Calculated properties

## Rb2TlRhF6 (space group Fm-3m)
r2SCAN shifted to the HSE06 gap results
optical absorption edge at 10 μm⁻¹ (direct transitions only): 5.28 eV
absorption coefficient at 589 nm from direct transitions: 0.00 per μm
ideal solar cell efficiency η (thickness L = 0.5 μm, direct absorption): 0.0 %

## Cs4CaU3O12 (space group Im-3m)
r2SCAN shifted to the HSE06 gap with spin–orbit coupling results
optical absorption edge at 10 μm⁻¹ (direct transitions only): 3.90 eV
absorption coefficient at 589 nm from direct transitions: 0.00 per μm
ideal solar cell efficiency η (thickness L = 0.5 μm, direct absorption): 2.0 %

## Sr2TiGeO6 (space group Fm-3m)
r2SCAN shifted to the HSE06 gap results
optical absorption edge at 10 μm⁻¹ (direct transitions only): 5.01 eV
absorption coefficient at 589 nm from direct transitions: 0.00 per μm
ideal solar cell efficiency η (thickness L = 0.5 μm, direct absorption): 0.0 %

## Ag6Zn3F14 (space group P3)
r2SCAN shifted to the HSE06 gap results
optical absorption edge at 10 μm⁻¹ (direct transitions only): 0.86 eV
ideal solar cell efficiency η (thickness L = 0.5 μm, direct absorption): 23.7 %

## Na6MnF8 (space group Fm-3m)
r2SCAN+U shifted to the HSE06 gap results
optical absorption edge at 10 μm⁻¹ (direct transitions only): 8.64 eV
absorption coefficient at 589 nm from direct transitions: 0.00 per μm
ideal solar cell efficiency η (thickness L = 0.5 μm, direct absorption): 0.0 %

## Mg6CoO8 (space group Fm-3m)
r2SCAN+U shifted to the HSE06 gap results
optical absorption edge at 10 μm⁻¹ (direct transitions only): 3.80 eV
absorption coefficient at 589 nm from direct transitions: 0.00 per μm
ideal solar cell efficiency η (thickness L = 0.5 μm, direct absorption): 1.0 %

## uvarovite (Ca3Cr2Si3O12)
r2SCAN+U shifted to the HSE06 gap results
optical absorption edge at 10 μm⁻¹ (direct transitions only): 5.53 eV
absorption coefficient at 589 nm from direct transitions: 0.00 per μm
ideal solar cell efficiency η (thickness L = 0.5 μm, direct absorption): 0.0 %

## MnAl2O4 spinel
r2SCAN+U shifted to the HSE06 gap results
optical absorption edge at 10 μm⁻¹ (direct transitions only): 6.53 eV
absorption coefficient at 589 nm from direct transitions: 0.00 per μm
ideal solar cell efficiency η (thickness L = 0.5 μm, direct absorption): 0.0 %